Computed values

LAK on r2SCAN geometries run on low-density amorphous InGaZnO4 (5.53 g/cm³), O atom (bonded to 1 In, 1 Ga and 1 Zn; 3.72 Å from the defect) at an O vacancy holding one H (charge +1; as H on metal; the missing O was bonded to 2 In and 1 Zn; nearest metals In at 1.9 Å, In at 2.0 Å, In at 3.2 Å, Zn at 3.4 Å and In at 3.4 Å) (remark: such values missed their lab check; a learned potential made the glass; includes a lasting rearrangement of the glass) finished: NQCC C_Q for ¹⁷O = 3.16 MHz